{"formula": "thermal ALD of Cu on Cu(111) from Cu(hfac)(cod), then N2O", "case": "doses: 10 Pa for 2 s then 100 Pa for 10 s, with 5 s purges, cod: 1,5-cyclooctadiene, hfac: hexafluoroacetylacetonate", "xc": "a mean-field microkinetic model on optB88-vdW//rev-vdW-DF2 (worse than guessing on published processes)", "remark": "this model missed its lab check; the precursor already loosens a ligand as it lands; the model has no sink for the precursor's carbon, so any that stays limits growth; saturation is unsure, as dense layers rebuild the surface; no growth of Cu, with solid CuO favoured; that may be false, as this functional puts deposition too far uphill", "net Cu loading per cycle at T = 300 °C [atoms/nm²]": 0.00}